DyPtSn [P-62m] was studied in DFT-r2SCAN, where its ΔE_f equals -1.20 eV atom⁻¹.
Within DFT-r2SCAN, LiAgF3 [P2_1/c] is found to have a ΔE_f of -2.02 eV atom⁻¹.
Within DFT-PBE, α-LiGaO2 [R-3m] is found to have a ΔE_f of -1.95 eV atom⁻¹.
Within DFT-PBE, ν-DyBO3 [P-1] is found to have a ΔE_f of -3.09 eV atom⁻¹.
Within DFT-r2SCAN, CoRh2Pt2 [I4/mmm] is found to have a ΔE_f of -0.07 eV atom⁻¹.
Within DFT-r2SCAN, ordered Cs0.5K0.5USi2O7 [Amm2] is found to have a ΔE_f of -3.12 eV atom⁻¹.
Within DFT-r2SCAN, ordered Sr0.5Ca0.5Se [R-3m] is found to have a ΔE_f of -2.34 eV atom⁻¹.
Within r²SCAN+rVV10, K2VO2(AsO4) [P1] is found to have a ΔE_f of -2.12 eV atom⁻¹.
RbCuC2 [P4/mmm] was studied in DFT-r2SCAN, where its ΔE_f equals 0.24 eV atom⁻¹.
Within r²SCAN+rVV10, cubic perovskite RbPbF3 [Pm-3m] is found to have a ΔE_f of -2.65 eV atom⁻¹.
nickel orthosilicate spinel was studied in r²SCAN+U+rVV10, where its ΔE_f equals -2.04 eV atom⁻¹. When Ni2SiO4 (Fd-3m) is measured, the formation enthalpy is -328 kcal/mol (spinel, 298 K).
BaZnSi [I4_1md] was studied in DFT-r2SCAN, where its ΔE_f equals -0.38 eV atom⁻¹.
Within r²SCAN+rVV10, Rb2SbCl6 [Fm-3m] is found to have a ΔE_f of -1.65 eV atom⁻¹.
Within DFT-r2SCAN, NaBa2CuO4 [I4/mmm] is found to have a ΔE_f of -2.01 eV atom⁻¹.
Within DFT-r2SCAN, ZrTiGe [P4/nmm] (non-spin-polarized) is found to have a ΔE_f of -0.81 eV atom⁻¹.
Within r²SCAN+rVV10, LaSbN2 [P2_12_12_1] is found to have a ΔE_f of -0.72 eV atom⁻¹.
TiCl3 (titanium trichloride) [C2/m] (non-spin-polarized) was studied in DFT-PBE, where its ΔE_f equals -1.64 eV atom⁻¹. When TiCl3 (phase not stated) is measured, the formation enthalpy is -165 kcal/mol (298 K).
Cu2HfGa [Fm-3m] was studied in DFT-r2SCAN, where its ΔE_f equals -0.28 eV atom⁻¹.
Within DFT-r2SCAN, SnIrO4 [I4_1md] is found to have a ΔE_f of -1.34 eV atom⁻¹.
V2GaB2 [Pmmn] was studied in DFT-r2SCAN, where its ΔE_f equals -0.62 eV atom⁻¹.
AsF3 (arsenic trifluoride) [R3c] was studied in r²SCAN+D4, where its ΔE_f equals -2.25 eV atom⁻¹.
CoSi2O5 [Cccm] was studied in r²SCAN+U, where its ΔE_f equals -2.59 eV atom⁻¹.
Zr5RuSb3 [P63/mcm] was studied in DFT-PBE, where its ΔE_f equals -0.64 eV atom⁻¹.
NdH2F [Fm-3m] was studied in DFT-r2SCAN, where its ΔE_f equals -1.71 eV atom⁻¹.